| formula | functional | remark | hopping activation energy on the upper side of the step, on the terrace [eV] | diffusion barrier for hopping along the lower step edge [eV] | E_hop for descent over the step (from the upper edge) [eV] | additional step-edge barrier for hopping down, taken as descent saddle energy minus terrace saddle energy [eV] | Eex for descent of the step (from the upper edge) [eV] | EES (exchange), descent saddle relative to terrace saddle [eV] |
|---|---|---|---|---|---|---|---|---|
| single Ir adatom at an Sn-substituted A-type step of Ir(111), with every second edge atom replaced by Sn | r2SCAN+rVV10 | this method missed its lab check on barriers; the adatom is metastable, as it's lower once it enters or rearranges the surface; the added element's arrangement is assumed | 0.323 | 1.195 | 1.020 | 0.626 | 0.074 | -0.321 |
| one adsorbed Rh atom at a B-type step (triangular microfacet) of Rh(111) with an alternating Rh–Cu step edge | DFT (PBEsol) | the same calculation in r2SCAN+rVV10 missed its lab check on barriers; the adatom is metastable, as it's lower once it enters or rearranges the surface; the added element's arrangement is assumed | 0.215 | 0.628 | 1.026 | 0.762 | 0.144 | -0.119 |